Calculated properties

| formula | space group | system | method | remark | magnetic moment [μ_B/atom] |
|---|---|---|---|---|---|
| hexagonal AgCuFe2O4 | No. 187 | - | DFT-PBEsol | - | 0.26 |
| cubic Ba2IrZnO6 | No. 225 | (001) in-plane biaxial strain of +1% | DFT (r2SCAN) | not the ground state | 0.30 |
| rutile vanadium dioxide | No. 136 | - | DFT (LDA) | - | 0.32 |
| CaFe2Al3 | P4/mmm | +1.12% shear strain between [110] and [001] | MS2 | - | 0.69 |
| cubic TiCu3 | No. 221 | - | DFT-PBEsol | - | 0.23 |
| CsNaMoCl6 | P312 | - | hybrid DFT (HSE06) | - | 0.22 |
| tetragonal Rb2CrF5 | No. 123 | +4.5% (001) biaxial strain, out-of-plane dimension fixed | HSE03 | - | 0.00 |
| Ti3RhCo2 | P4/mmm | - | DFT-PBEsol | doubtful | 0.16 |
| GdScO2 | R-3m | at 12 GPa | MGGAC | - | 1.75 |
| B2 MnPd | Pm-3m | +1.2% biaxial strain in the (001) plane | hybrid DFT (HSE06) | not the ground state | 2.37 |
| hexagonal HfVP | No. 189 | - | DFT (LDA) | - | 0.00 |
| tetragonal SrCr2C2 | No. 139 | (001) in-plane biaxial strain of +1% | WC | - | 0.00 |
| tetragonal TiAu2 | No. 139 | +2.4% uniaxial strain parallel to [100] | MS1 | - | 0.15 |
| orthorhombic CrAu2 | No. 69 | - | MS-B86bl | - | 0.00 |
| tetragonal GdCuMnGe2 | No. 119 | - | DFT (LDA) | - | 1.99 |
| trigonal RbNiAsF6 | No. 143 | - | DFT (LDA) | - | 0.22 |